Simulation summary

We ran HSE06-D3(BJ)//r2SCAN+rVV10 on the etch step (*Ge)2(*GeBr)GeBr + Cl(g) → (*Ge)2GeBrCl + *GeBr• (Cl• breaking the Ge-Ge dimer bond) on Ge(100)-(2×1) slab fully Br-capped at the dimers, one Br per dimer atom (1.28 nm² cell) (remark: this method missed its lab check on barriers; a barrierless path may exist; its electronic state is in doubt; semilocal DFT tends to lower or remove radicals' barriers) and found that its energy barrier from the start of the reaction path is -0.07 eV and its max_(i<j) (E_j − E_i) along the reaction path is 0.00 eV.

We ran BEEF-vdW on rescaled rev-vdW-DF2 geometries on inward diffusion of P at the Si-terminated PtSi(011) surface (axes b < a < c, 1.3 P atoms/nm², from its most stable site on the surface to that up to 2.37 Å deep) (remark: not checked against measurements; the saddle leads to a state with a displaced host atom) and found that its overall electronic energy barrier (w/o ZPVE) is 2.73 eV.

When one impact of a neutral 15 eV Ar atom on pristine (100) facet of TiN (incident along the normal, aimed at a point 0.1 Å from the highest Ti atom, on a line that passes 0.10 Å from Ti 0.2 Å below the top and 0.10 Å from N 2.2 Å below the top, slab at 0 K, depths below the host's highest atom, negative above it) is calculated with r2SCAN molecular dynamics (remark: one trajectory, not a mean), the total kinetic energy of the slab atoms after 59.7 fs is 3.42 eV, the total kinetic energy of the slab atoms after 79.3 fs is 6.48 eV, the total kinetic energy of the slab atoms after 99 fs is 6.41 eV, the total kinetic energy of the slab atoms after 115.8 fs is 5.70 eV, the total kinetic energy of the slab atoms after 132.6 fs is 5.13 eV and the total kinetic energy of the slab atoms after 152.3 fs is 4.99 eV.

We ran r2SCAN-D4/SMD//B3LYP-D4 on the combined attack of H3PO4 and H3O⁺ on a Si(CH3)(NH2)2-NHSiH3 cluster representing SiCN with Si–N bond rupture in aqueous medium (3 further explicit waters, etchant at 1 mol/L, its parts already together, associative path) (remark: this method missed its lab check) and found that its G(product complex) − G(separated reactants) at 25 °C is -86.7 kJ/mol.